[r2SCAN] Ni2Y6Li(101) surface [Immm]: work function = 3.2 eV
[HSEsol] ZnAlPSe [R3m]: magnetic moment = 0.0 μB per atom
[PBEsol] Ti4Zn2O [C2/m]: formation energy = -0.9 eV per atom
[HSE06] K4PdP2O8 [P-1]: calculated band gap = 4.0 eV
[r²SCAN+rVV10] Cr2TlTe4 [R-3m]: formation energy = -0.4 eV per atom
[r2SCAN] Ga5As3Te3 [Pmm2]: density = 5.43 g/cm³, energy above competing phases = 19 meV/atom, cohesive energy = 3.10 eV/atom
[r2SCAN] ScMg2Ni [I4/mmm]: volume = 19 Å³ per atom
[r2SCAN] ZnDyAsO [P4/nmm] (remark: 4f levels left out): calculated band gap = 1.6 eV
[r²SCAN+rVV10, for the best-conducting or the mean polarisation] ZnThGe2 [I4/mmm] (remark: above a zero of ε1 at 0.93 eV that is too damped to count): energy of the lowest plasmon for the best-conducting or the mean polarisation = 15.16 eV
[HSE06] Nb2LiO5 [Cmcm]: magnetic moment = 0.0 μB per atom
[optB86b-vdW] KZr2Te4 [R-3m]: volume = 30 Å³ per atom
[r²SCAN, with independent particles] SrRh2B2 [Fddd]: film's extinction coefficient k at 365 nm = 2.13, film's refractive index n at 365 nm = 2.10
[anisotropic Eliashberg theory in r²SCAN] Th3C2O [Immm]: superconducting temperature by anisotropic Eliashberg theory in r2SCAN = 3.8 K
[r²SCAN+rVV10] PbIn2Te(211) surface [I-42d]: surface energy = 0.4 J/m²
[r²SCAN+rVV10] In2Sc3Te6 [C2/m]: density = 5.54 g/cm³, energy above competing phases = 42 meV/atom, cohesive energy = 4.06 eV/atom, states at Fermi level = 0.29 per eV per atom
[r2SCAN] AgZn2InTe4 [I-4], temperature: 300: lattice thermal conductivity along c at 300 K by the Boltzmann equation in r2SCAN = 3.73 W/(m K)
[r2SCAN] antiperovskite Mn3PtN [Pm-3m]: chroma C* = 4, lightness L* = 77.3, redness a* = 2, yellowness b* = 4, least plasma energy over polarisations = 1.07 eV, ratio of the second-greatest to the greatest of the three principal plasma energies = 1
[r2SCAN] HfBa6O8 [Fm-3m]: bulk modulus = 80 GPa
[r2SCAN] GaPtSm(210) surface [Pnma]: surface energy = 1.2 J/m²
[Meep, on r²SCAN] Ba2CuGa [R3m]: wire-grid extinction ratio at 365 nm = 12.3 dB, wire-grid transmittance at 365 nm = 60 %
[r2SCAN] NiNb2As [P2_1/m]: formation energy = -0.5 eV per atom
[HSE06, with r²SCAN's spin-orbit correction] GeAsSe [Pnna], wavelength: 355, thickness: 2000, diameter: 50, bias: 3, gap: HSE06, bands: semilocal: calculated band gap in the photodiode = 2.25 eV
[r2SCAN] Nd4SbTe3 [I4/mmm]: plasma energy in r2SCAN = 4.42 eV, resistivity at 300 K of a square wire 8 nm wide in r2SCAN = 40.5 μΩ cm, phonon-limited resistivity at 77 K by Ziman's formula in r2SCAN = 7.31 μΩ cm, Drude lifetime of the electrons at 300 K in r2SCAN = 7.4 fs, rise of the phonon-limited resistivity with temperature at 300 K in r2SCAN = 0.342 % per K, ratio of the highest to the lowest resistivity by direction in r2SCAN = 2.01
[PBEsol with the coupling to phonons] TiSc4N5 [I4/mmm]: Sommerfeld coefficient γ = 5.04 mJ/(mol K²)
[r2SCAN] ferropseudobrookite (Ti2FeO5): calculated band gap = 0.5 eV
[HSE06] ScVO3 [Ibca], temperature: 300, grain: 50: share of the heat-carrying phonons' scattering that is by four-phonon collisions at 300 K by the Boltzmann equation in HSE06 = 2.2 %, free path beyond which half of the heat is carried at 300 K by the Boltzmann equation in HSE06 = 69.0 nm, share of the lattice thermal conductivity in HSE06 at 300 K that is left in grains of 50 nm = 47.5 %
[r²SCAN+rVV10] Hf2Sr3O7 [Ccce]: formation energy = -3.6 eV per atom
[r2SCAN] Zn2Sn2Sb3As [C2]: density = 5.61 g/cm³, energy above competing phases = 11 meV/atom, cohesive energy = 2.63 eV/atom
[r2SCAN] KV3O7 [Pmmn]: volume = 15 Å³ per atom
[r2SCAN] Ti2Si(001) surface [I4/mcm]: work function = 4.4 eV
[r2SCAN] GaFe4Mn(11-1) surface [P-1]: surface energy = 2.1 J/m²
[r²SCAN with the gap of HSE06, with independent particles] In6Cs2Ge3Te14 [P-3m1]: highest principal refractive index at 1550 nm = 2.76